{"formula": "bare Cu(111) slab", "case": "surface Cu atom (bonded to 9 Cu, and to Se of the adsorbate; 0.1 Å above the adsorbate-free surface's top heavy atom) beside intact adsorbed H2Se, adsorbate coverage of 1.14 per nm²", "xc": "r²SCAN on r²SCAN+rVV10 geometries", "ground-state Bader charge of Cu [e]": 0.05, "Cu Bader charge (core-hole state, incl. hole charge) [e]": 0.56}